First-principles data

Within r2SCAN, CoIr4Ga3 (space group No. 139) is found to have a mean interband ε2 from 800 to 2500 nm of 18.